Simulation summary

At the SevenNet-0 (machine-learned potential) level, ordered Cd0.75Hg0.25Te (Pm) (under uniaxial strain of +3% in the [010] direction, other dimensions fixed) shows an E_strained − E_unstrained of 4.666 meV/atom and a uniaxial stress σ (positive in tension) of 1.325 GPa.
According to r²SCAN+rVV10, monoclinic aluminum niobate (biaxially strained by -1.5% in the (001) plane) has an E_strained − E_unstrained of 7.034 meV/atom and a mean in-plane stress σ_∥ (positive = tensile) of -6.506 GPa.
According to PBEsol, ordered Cd0.5Zn0.5Te (P3m1) (biaxially strained by +3% in the (0001) plane) has an E_strained − E_unstrained of 13.38 meV/atom and a mean in-plane stress σ_∥ (positive = tensile) of 2.308 GPa.
At the GFN1-xTB (tight binding) level, wurtzite gallium arsenide (P63mc) (biaxially strained by +1.5% in the (0001) plane) shows an E_strained − E_unstrained of 4.052 meV/atom and a mean in-plane stress σ_∥ (positive = tensile) of 1.754 GPa.